Computed values

We ran r2SCAN+D3(BJ)-ATM on the Sc2TiB6(10-10) surface in P6/mmm (18.5 Å film) and found that its density of states within about 0.2 eV of the Fermi level is 0.298 states/eV per atom.